First-principles data

| crystal | symmetry | method | electron mass m* in the basal (ab) plane [mₑ] | electron effective mass me* along the c direction [mₑ] |
|---|---|---|---|---|
| KCaCrBr6 | P-31c | r²SCAN+U+rVV10 | 19 | 35 |